Simulation summary

* RbRhIrSb2 (I-4m2): r2SCAN+rVV10 mean Bader charge (Rb) 0.75 e, mean Bader charge (Rh) -0.40 e, mean Bader charge (Ir) -0.74 e, mean Bader charge (Sb) 0.19 e
* MgIn11 (P4/mmm): r²SCAN mean Bader charge (Mg) 1.42 e, mean Bader charge (In) -0.13 e
* SrAu3Al2 (Pnma): r²SCAN mean Bader charge (Sr) 1.47 e, mean Bader charge (Au) -1.72 e, mean Bader charge (Al) 1.84 e
* Dy4CoCd (F-43m): r²SCAN mean Bader charge (Dy) 0.88 e, mean Bader charge (Co) -2.13 e, mean Bader charge (Cd) -1.33 e
* C15H19CoO (P-1): r2SCAN+rVV10 mean Bader charge (Co) 0.68 e, mean Bader charge (H) 0.04 e, mean Bader charge (C) -0.02 e, mean Bader charge (O) -1.21 e
* W2Te3Se (P-6m2): r2SCAN+rVV10 mean Bader charge (W) 0.83 e, mean Bader charge (Te) -0.35 e, mean Bader charge (Se) -0.62 e
* Ag2InSnSe4 (Pmn2_1): r2SCAN+rVV10 mean Bader charge (Ag) 0.33 e, mean Bader charge (In) 1.10 e, mean Bader charge (Sn) 1.08 e, mean Bader charge (Se) -0.71 e
* Mg2Co3Cu (R-3m): r²SCAN mean Bader charge (Mg) 1.58 e, mean Bader charge (Co) -0.77 e, mean Bader charge (Cu) -0.84 e